Task: estimate the HSE06 result for Sn4GeSi3 (space group P-43m) (temperature: 300).
Answer: maximum directional lattice thermal conductivity κ_lat at room temperature (BTE with HSE06 force constants) 69.32 W m⁻¹ K⁻¹, average isotopically pure lattice thermal conductivity at room temperature (BTE, HSE06) 81.53 W m⁻¹ K⁻¹, Γ_4ph/Γ_total of heat-carrying phonons (HSE06, 300 K) 18 %, thermal-conductivity-weighted median phonon mean free path at room temperature from HSE06 BTE calculations 1654.6 nm, lattice thermal conductivity κ_a at room temperature (Boltzmann transport, HSE06 hybrid functional) 69.32 W m⁻¹ K⁻¹ and κ_L along b at room temperature (BTE, HSE06) 69.32 W m⁻¹ K⁻¹

Task: estimate the HSE06 result for Gd2O2Sb (space group Cmce, no. 64) (temperature: 300) (remark: without scattering by spins).
Answer: maximum directional lattice thermal conductivity κ_lat at room temperature (BTE with HSE06 force constants) 5.34 W m⁻¹ K⁻¹, average isotopically pure lattice thermal conductivity at room temperature (BTE, HSE06) 4.10 W m⁻¹ K⁻¹, lattice thermal conductivity κ_a at room temperature (Boltzmann transport, HSE06 hybrid functional) 2.02 W m⁻¹ K⁻¹, κ_L along b at room temperature (BTE, HSE06) 5.34 W m⁻¹ K⁻¹ and lattice thermal conductivity along the c axis at room temperature (BTE, HSE06) 4.86 W m⁻¹ K⁻¹

Task: estimate the HSE06 result for Mg2W3O8 (space group P63mc) (temperature: 300).
Answer: maximum directional lattice thermal conductivity κ_lat at room temperature (BTE with HSE06 force constants) 23.91 W m⁻¹ K⁻¹, average isotopically pure lattice thermal conductivity at room temperature (BTE, HSE06) 19.84 W m⁻¹ K⁻¹, four-phonon scattering rate normalized to the total rate for heat-carrying phonons at room temperature (BTE at the HSE06 level) 2.0 %, thermal-conductivity-weighted median phonon mean free path at room temperature from HSE06 BTE calculations 96.1 nm, lattice thermal conductivity κ_a at room temperature (Boltzmann transport, HSE06 hybrid functional) 23.91 W m⁻¹ K⁻¹ and κ_L along b at room temperature (BTE, HSE06) 23.91 W m⁻¹ K⁻¹

Q: What does HSE06 give for O8W3Zn2 (space group P6_3mc, no. 186) (temperature: 300)?
A: The maximum directional lattice thermal conductivity κ_lat at room temperature (BTE with HSE06 force constants) is 14.23 W m⁻¹ K⁻¹, the average isotopically pure lattice thermal conductivity at room temperature (BTE, HSE06) is 11.84 W m⁻¹ K⁻¹, the four-phonon scattering rate normalized to the total rate for heat-carrying phonons at room temperature (BTE at the HSE06 level) is 4.7 %, the thermal-conductivity-weighted median phonon mean free path at room temperature from HSE06 BTE calculations is 92.3 nm, the lattice thermal conductivity κ_a at room temperature (Boltzmann transport, HSE06 hybrid functional) is 14.23 W m⁻¹ K⁻¹ and the κ_L along b at room temperature (BTE, HSE06) is 14.23 W m⁻¹ K⁻¹.

Task: estimate the HSE06 result for cristobalite-type AsBO4 (temperature: 300).
Answer: maximum directional lattice thermal conductivity κ_lat at room temperature (BTE with HSE06 force constants) 45.64 W m⁻¹ K⁻¹, average isotopically pure lattice thermal conductivity at room temperature (BTE, HSE06) 42.31 W m⁻¹ K⁻¹, four-phonon scattering rate normalized to the total rate for heat-carrying phonons at room temperature (BTE at the HSE06 level) 13.7 %, thermal-conductivity-weighted median phonon mean free path at room temperature from HSE06 BTE calculations 79.6 nm, lattice thermal conductivity κ_a at room temperature (Boltzmann transport, HSE06 hybrid functional) 45.64 W m⁻¹ K⁻¹ and κ_L along b at room temperature (BTE, HSE06) 45.64 W m⁻¹ K⁻¹

Q: What does HSE06 give for In2O6Te (space group P4_2/mnm, no. 136) (temperature: 300)?
A: The maximum directional lattice thermal conductivity κ_lat at room temperature (BTE with HSE06 force constants) is 22.38 W m⁻¹ K⁻¹, the average isotopically pure lattice thermal conductivity at room temperature (BTE, HSE06) is 21.11 W m⁻¹ K⁻¹, the four-phonon scattering rate normalized to the total rate for heat-carrying phonons at room temperature (BTE at the HSE06 level) is 4.5 %, the thermal-conductivity-weighted median phonon mean free path at room temperature from HSE06 BTE calculations is 82.9 nm, the lattice thermal conductivity κ_a at room temperature (Boltzmann transport, HSE06 hybrid functional) is 20.16 W m⁻¹ K⁻¹ and the κ_L along b at room temperature (BTE, HSE06) is 20.16 W m⁻¹ K⁻¹.

Task: estimate the HSE06 result for CuNb2O6 (space group I222, no. 23) (temperature: 300) (remark: without scattering by spins).
Answer: maximum directional lattice thermal conductivity κ_lat at room temperature (BTE with HSE06 force constants) 9.57 W m⁻¹ K⁻¹, average isotopically pure lattice thermal conductivity at room temperature (BTE, HSE06) 7.08 W m⁻¹ K⁻¹, lattice thermal conductivity κ_a at room temperature (Boltzmann transport, HSE06 hybrid functional) 6.37 W m⁻¹ K⁻¹, κ_L along b at room temperature (BTE, HSE06) 9.57 W m⁻¹ K⁻¹ and lattice thermal conductivity along the c axis at room temperature (BTE, HSE06) 5.22 W m⁻¹ K⁻¹

Task: estimate the HSE06 result for CuIn4Se6 (space group P1, no. 1) (temperature: 300).
Answer: maximum directional lattice thermal conductivity κ_lat at room temperature (BTE with HSE06 force constants) 0.79 W m⁻¹ K⁻¹, average isotopically pure lattice thermal conductivity at room temperature (BTE, HSE06) 0.69 W m⁻¹ K⁻¹, four-phonon scattering rate normalized to the total rate for heat-carrying phonons at room temperature (BTE at the HSE06 level) 16.3 %, thermal-conductivity-weighted median phonon mean free path at room temperature from HSE06 BTE calculations 71.0 nm, lattice thermal conductivity κ_a at room temperature (Boltzmann transport, HSE06 hybrid functional) 0.68 W m⁻¹ K⁻¹ and κ_L along b at room temperature (BTE, HSE06) 0.78 W m⁻¹ K⁻¹

Q: What does HSE06 give for O4Ra2Ti (space group P2_1/c, no. 14) (temperature: 300)?
A: The maximum directional lattice thermal conductivity κ_lat at room temperature (BTE with HSE06 force constants) is 1.06 W m⁻¹ K⁻¹, the average isotopically pure lattice thermal conductivity at room temperature (BTE, HSE06) is 0.87 W m⁻¹ K⁻¹, the four-phonon scattering rate normalized to the total rate for heat-carrying phonons at room temperature (BTE at the HSE06 level) is 18.5 %, the thermal-conductivity-weighted median phonon mean free path at room temperature from HSE06 BTE calculations is 9.7 nm, the lattice thermal conductivity κ_a at room temperature (Boltzmann transport, HSE06 hybrid functional) is 0.80 W m⁻¹ K⁻¹ and the κ_L along b at room temperature (BTE, HSE06) is 1.06 W m⁻¹ K⁻¹.

Q: What does HSE06 give for CaLiN (space group Pnma, no. 62)?
A: The maximum directional lattice thermal conductivity κ_lat at room temperature (BTE with HSE06 force constants) is 12.24 W m⁻¹ K⁻¹.

Q: What does HSE06 give for AlGe2P (space group Pmm2, no. 25) (temperature: 300)?
A: The maximum directional lattice thermal conductivity κ_lat at room temperature (BTE with HSE06 force constants) is 37.06 W m⁻¹ K⁻¹, the average isotopically pure lattice thermal conductivity at room temperature (BTE, HSE06) is 28.33 W m⁻¹ K⁻¹, the four-phonon scattering rate normalized to the total rate for heat-carrying phonons at room temperature (BTE at the HSE06 level) is 6.4 %, the thermal-conductivity-weighted median phonon mean free path at room temperature from HSE06 BTE calculations is 221.6 nm, the lattice thermal conductivity κ_a at room temperature (Boltzmann transport, HSE06 hybrid functional) is 37.06 W m⁻¹ K⁻¹ and the κ_L along b at room temperature (BTE, HSE06) is 15.55 W m⁻¹ K⁻¹.

Q: What does HSE06 give for AlAs2Ge2LiSi5 (space group C2/m, no. 12)?
A: The maximum directional lattice thermal conductivity κ_lat at room temperature (BTE with HSE06 force constants) is 19.55 W m⁻¹ K⁻¹.

Task: estimate the HSE06 result for Mg3BeS4 (space group R3m).
Answer: maximum directional lattice thermal conductivity κ_lat at room temperature (BTE with HSE06 force constants) 2.49 W m⁻¹ K⁻¹

Q: What does HSE06 give for ZnCoSe2 (space group P-4m2) (temperature: 300) (remark: without scattering by spins)?
A: The maximum directional lattice thermal conductivity κ_lat at room temperature (BTE with HSE06 force constants) is 20.93 W m⁻¹ K⁻¹, the average isotopically pure lattice thermal conductivity at room temperature (BTE, HSE06) is 21.80 W m⁻¹ K⁻¹, the lattice thermal conductivity κ_a at room temperature (Boltzmann transport, HSE06 hybrid functional) is 20.93 W m⁻¹ K⁻¹, the κ_L along b at room temperature (BTE, HSE06) is 20.93 W m⁻¹ K⁻¹ and the lattice thermal conductivity along the c axis at room temperature (BTE, HSE06) is 20.18 W m⁻¹ K⁻¹.

Task: estimate the HSE06 result for GaO6ScTe (space group P4_2nm, no. 102) (temperature: 300).
Answer: maximum directional lattice thermal conductivity κ_lat at room temperature (BTE with HSE06 force constants) 14.91 W m⁻¹ K⁻¹, average isotopically pure lattice thermal conductivity at room temperature (BTE, HSE06) 14.41 W m⁻¹ K⁻¹, four-phonon scattering rate normalized to the total rate for heat-carrying phonons at room temperature (BTE at the HSE06 level) 3.3 %, thermal-conductivity-weighted median phonon mean free path at room temperature from HSE06 BTE calculations 57.0 nm, lattice thermal conductivity κ_a at room temperature (Boltzmann transport, HSE06 hybrid functional) 13.88 W m⁻¹ K⁻¹ and κ_L along b at room temperature (BTE, HSE06) 13.88 W m⁻¹ K⁻¹

Task: estimate the HSE06 result for Al2GeO9Ti2 (space group C2/c, no. 15) (temperature: 300).
Answer: maximum directional lattice thermal conductivity κ_lat at room temperature (BTE with HSE06 force constants) 6.30 W m⁻¹ K⁻¹, average isotopically pure lattice thermal conductivity at room temperature (BTE, HSE06) 5.52 W m⁻¹ K⁻¹, four-phonon scattering rate normalized to the total rate for heat-carrying phonons at room temperature (BTE at the HSE06 level) 7.7 %, thermal-conductivity-weighted median phonon mean free path at room temperature from HSE06 BTE calculations 21.6 nm, lattice thermal conductivity κ_a at room temperature (Boltzmann transport, HSE06 hybrid functional) 5.05 W m⁻¹ K⁻¹ and κ_L along b at room temperature (BTE, HSE06) 5.42 W m⁻¹ K⁻¹

Q: What does HSE06 give for β-NaFeO2-type GeN2Zn (temperature: 300)?
A: The maximum directional lattice thermal conductivity κ_lat at room temperature (BTE with HSE06 force constants) is 68.21 W m⁻¹ K⁻¹, the average isotopically pure lattice thermal conductivity at room temperature (BTE, HSE06) is 69.79 W m⁻¹ K⁻¹, the four-phonon scattering rate normalized to the total rate for heat-carrying phonons at room temperature (BTE at the HSE06 level) is 3.4 %, the thermal-conductivity-weighted median phonon mean free path at room temperature from HSE06 BTE calculations is 463.1 nm, the lattice thermal conductivity κ_a at room temperature (Boltzmann transport, HSE06 hybrid functional) is 62.67 W m⁻¹ K⁻¹ and the κ_L along b at room temperature (BTE, HSE06) is 63.48 W m⁻¹ K⁻¹.

Task: estimate the HSE06 result for HgMg4S5 (space group R3m, no. 160).
Answer: maximum directional lattice thermal conductivity κ_lat at room temperature (BTE with HSE06 force constants) 11.04 W m⁻¹ K⁻¹ and fraction of bulk lattice thermal conductivity retained at a grain size of 50 nm at room temperature (HSE06) 63 %

Task: estimate the HSE06 result for HgMg2Se5Zn2 (space group I-4m2, no. 119) (temperature: 300).
Answer: maximum directional lattice thermal conductivity κ_lat at room temperature (BTE with HSE06 force constants) 4.23 W m⁻¹ K⁻¹, average isotopically pure lattice thermal conductivity at room temperature (BTE, HSE06) 3.60 W m⁻¹ K⁻¹, four-phonon scattering rate normalized to the total rate for heat-carrying phonons at room temperature (BTE at the HSE06 level) 20.9 %, thermal-conductivity-weighted median phonon mean free path at room temperature from HSE06 BTE calculations 25.4 nm, lattice thermal conductivity κ_a at room temperature (Boltzmann transport, HSE06 hybrid functional) 4.23 W m⁻¹ K⁻¹ and κ_L along b at room temperature (BTE, HSE06) 4.23 W m⁻¹ K⁻¹

Task: estimate the HSE06 result for BrClCsInO3Te (space group P-1, no. 2) (temperature: 300).
Answer: maximum directional lattice thermal conductivity κ_lat at room temperature (BTE with HSE06 force constants) 0.70 W m⁻¹ K⁻¹, average isotopically pure lattice thermal conductivity at room temperature (BTE, HSE06) 0.48 W m⁻¹ K⁻¹, four-phonon scattering rate normalized to the total rate for heat-carrying phonons at room temperature (BTE at the HSE06 level) 16.1 %, thermal-conductivity-weighted median phonon mean free path at room temperature from HSE06 BTE calculations 8.3 nm, lattice thermal conductivity κ_a at room temperature (Boltzmann transport, HSE06 hybrid functional) 0.42 W m⁻¹ K⁻¹ and κ_L along b at room temperature (BTE, HSE06) 0.68 W m⁻¹ K⁻¹

Q: What does HSE06 give for AlRhO3 (space group R3c) (temperature: 300)?
A: The maximum directional lattice thermal conductivity κ_lat at room temperature (BTE with HSE06 force constants) is 40.53 W m⁻¹ K⁻¹, the average isotopically pure lattice thermal conductivity at room temperature (BTE, HSE06) is 37.96 W m⁻¹ K⁻¹, the four-phonon scattering rate normalized to the total rate for heat-carrying phonons at room temperature (BTE at the HSE06 level) is 2.5 %, the thermal-conductivity-weighted median phonon mean free path at room temperature from HSE06 BTE calculations is 97.9 nm, the lattice thermal conductivity κ_a at room temperature (Boltzmann transport, HSE06 hybrid functional) is 36.64 W m⁻¹ K⁻¹ and the κ_L along b at room temperature (BTE, HSE06) is 36.64 W m⁻¹ K⁻¹.

Q: What does HSE06 give for BeCuF4 (space group C2/c, no. 15) (temperature: 300) (remark: without scattering by spins)?
A: The maximum directional lattice thermal conductivity κ_lat at room temperature (BTE with HSE06 force constants) is 4.85 W m⁻¹ K⁻¹, the average isotopically pure lattice thermal conductivity at room temperature (BTE, HSE06) is 3.15 W m⁻¹ K⁻¹, the lattice thermal conductivity κ_a at room temperature (Boltzmann transport, HSE06 hybrid functional) is 3.21 W m⁻¹ K⁻¹, the κ_L along b at room temperature (BTE, HSE06) is 3.32 W m⁻¹ K⁻¹ and the lattice thermal conductivity along the c axis at room temperature (BTE, HSE06) is 2.37 W m⁻¹ K⁻¹.

Task: estimate the HSE06 result for GaP (space group P4_2/mnm, no. 136).
Answer: maximum directional lattice thermal conductivity κ_lat at room temperature (BTE with HSE06 force constants) 71.13 W m⁻¹ K⁻¹

Task: estimate the HSE06 result for Ag2NiO6Te (space group R3, no. 146) (temperature: 300).
Answer: maximum directional lattice thermal conductivity κ_lat at room temperature (BTE with HSE06 force constants) 3.34 W m⁻¹ K⁻¹, average isotopically pure lattice thermal conductivity at room temperature (BTE, HSE06) 2.63 W m⁻¹ K⁻¹, four-phonon scattering rate normalized to the total rate for heat-carrying phonons at room temperature (BTE at the HSE06 level) 11.9 %, thermal-conductivity-weighted median phonon mean free path at room temperature from HSE06 BTE calculations 4.6 nm, lattice thermal conductivity κ_a at room temperature (Boltzmann transport, HSE06 hybrid functional) 3.34 W m⁻¹ K⁻¹ and κ_L along b at room temperature (BTE, HSE06) 3.34 W m⁻¹ K⁻¹